Calculated properties

| formula | case | theory | remark | result |
|---|---|---|---|---|
| reaction CH$_{2}$C(O)O* + O* → CHC(O)O* + OH* on the Ir(111) surface | - | optB88-vdW//rev-vdW-DF2 | not checked against measurements | surface reaction energy ΔE, each adsorbate in its own cell 0.41 eV |
| 180° domain boundary on (10$\bar{1}$0) in wurtzite AlN | zigzag polarity-inversion boundary (IDB*), +2% strain along both axes perpendicular to the polar axis | HSE06 on r²SCAN+rVV10 geometries | not checked against measurements | γ$_{DW}$ 224.7 mJ/m²; activation energy per unit area for moving the entire domain wall one step 426.6 mJ/m² |
| the gas-phase dissociative ionization e⁻ + TiHF2 → TiHF + F⁺ + 2 e⁻ | - | PBE0-D3(BJ)//ωB97X-D3(BJ) | not checked against measurements | minimum energy thermochemically required for the reaction at 0 K 23.67 eV |
| one N atom replacing one O atom in amorphous In-Zn oxide (In:Zn atomic ratio 1:2) | E$_{F}$ = CBM, chemical-potential references ½N$_{2}$, ½O$_{2}$ | HSE06 | a learned potential made the glass; not checked against measurements, and a related check on crystals missed | formation energy spread (1σ) over sites at charge +1 0.36 eV; formation energy spread (1σ) over sites at charge -1 0.28 eV |
| a-In–Ga–Zn–O with cation ratio In:Ga:Zn = 1:3:6 | O atom (neighbours Zn at 1.93 Å (which has 4 O), Zn at 2.03 Å (4 O), In at 2.17 Å (5 O), In at 2.29 Å (4 O); 2.9 Å from the defect) at an O vacancy (charge +1; the missing O was bonded to 1 In and 2 Zn; nearest metals In at 2.0 Å, Zn at 2.5 Å, Zn at 2.9 Å, Zn at 2.9 Å and Zn at 3.0 Å) | r2SCAN | not checked against measurements; a learned potential made the glass; it may ionize in a larger cell; this form is never the stable one in HSE06 | Fermi contact coupling A$_{iso}$ of ¹⁷O -79.2 MHz; principal value of A(¹⁷O) with the smallest magnitude -72.7 MHz; intermediate-magnitude principal value of the ¹⁷O hyperfine tensor -72.9 MHz; largest-magnitude principal value of the ¹⁷O hyperfine tensor -92.1 MHz |
| B3-type Ga$_{0.75}$Sc$_{0.25}$N with Al at 25% cation-site occupancy | unstressed, disorder represented by a single Ga$_{24}$Sc$_{12}$Al$_{12}$N$_{48}$ quasirandom cell | LDA | - | cell parameter a 4.514 Å |
| B3 aluminum phosphide | silicon in an interstitial position | r2SCAN | this charge state isn't settled | net atomic charge of Si from Bader analysis, defect charge state +2 0.23 e; net atomic charge of Si from Bader analysis, defect charge state +1 0.59 e; net atomic charge of Si from Bader analysis, defect charge state 0 0.54 e |
| amorphous ternary oxide containing indium and gallium in a mole ratio of 3 to 1 | Ga atom (bonded to 4 O at 1.78 to 1.88 Å), no defects, quench #4 | r²SCAN with semicore states | such values missed their lab check; a learned potential made the glass | ⁷¹Ga quadrupolar coupling constant C_Q 30.3 MHz |
| the aqueous cleavage of the Si-N bond of Si(NH2)3-NHBH2 (a cluster model of SiBN) by F⁻ | 3 further explicit waters, etchant at 1 mol/L, associative path | ωB97M-V/SMD//B3LYP-D4 | this method missed its lab check; ωB97M-V's Si-N barriers are far below those from measured etch rates | gas-phase ΔE$_{el}$ part of the activation Gibbs energy at 25 °C -7.3 kJ mol⁻¹; contribution of implicit solvation to the free energy of activation at 25 °C 51.6 kJ mol⁻¹; ZPE correction to the activation free energy at 25 °C 7.3 kJ mol⁻¹; finite-temperature enthalpy correction to the Gibbs free energy barrier (without ZPVE) at 25 °C -7.6 kJ mol⁻¹; contribution of the entropy of activation to ΔG‡ at 25 °C (−TΔS‡) 70.9 kJ mol⁻¹ |
| Ru(0001)-(1×1)-H with H in all fcc hollows | surface Ru atom (bonded to 2 H and 9 Ru, and to Cl of the adsorbate; level with the adsorbate-free surface's top heavy atom) beside reacted ClF3 (split into ClF2 (on Ru) and F (on Ru)), adsorbate coverage of 0.99 per nm² | r²SCAN on r²SCAN+rVV10 geometries | other products may be lower | atoms-in-molecules (AIM) charge on Ru in the ground state 0.23 e; Bader charge on core-ionised Ru, counting the hole's positive charge -0.08 e |
| pristine monoclinic ZrO$_{2}$($\bar{1}$11) | I atom (bonded to 2 Zr of the surface) of reacted SiH2I2 (split into H2ISi (on O and Zr) and I (on Zr)), adsorbate coverage of 0.75 per nm² | HSE06 ΔSCF on r²SCAN+rVV10 geometries | not checked against measurements; other products may be lower | I 3d5/2 binding energy shift relative to I bonded to Si in gas-phase SiH$_{2}$I$_{2}$ -2.63 eV |
| TiCl4 adsorbed on a free monolayer of h-BN | coverage 0.74 per nm², intact | HSE06-D3//r²SCAN+rVV10 | not checked against measurements | ΔE$_{ads}$ (negative means binding) -0.49 eV |